Calculated properties

DFT (PBEsol) predicts that neutral antisite Ta on the Mo sublattice (TaMo) (site 1 of 7) in Ta-Mo compound Ta2Mo13 in P-1, #2 (30-atom host supercell) has a density of electronic states g(E) within roughly 0.4 eV on either side of the Fermi level of 0.543 states/eV per atom.